interstitial O near the interface of amorphous HfO2 on monolayer MoS2, 0.1 Å into the monolayer MoS2 from interface 1, bonded to 1 S at charge 0, bonded to 1 H + 1 Hf at charge -2 by r2SCAN+rVV10 (remark: one site in one model; shallow levels aren't counted; the defect moves or rebonds away from this site) → stable charge state with the Fermi level at the VBM of monolayer MoS2 0.00 e, thermodynamically stable charge state q at EF = Ec of monolayer MoS2 -2 e
reaction TiCl4* → TiCl3* + Cl* on Al-terminated γ-TiAl(110) precovered with 6.6 C2H5 per nm², slab area 1.37 × 10⁻¹⁴ cm² per cell by harmonic transition-state theory on optB88-vdW//rev-vdW-DF2 (remark: the same calculation in rev-vdW-DF2 missed its lab check on clean surfaces' barriers; the saddle has no imaginary mode on a rigid slab; the surface itself rearranges; the layer rearranges into a higher form than its reference, and a lower one may exist; may include a further rebuilding of the surface; may be too fast, as any rise to the separated fragments isn't counted) → log10 of the unblocked reaction probability per gas-surface encounter at 300 °C (no blocking by the layer) -12.5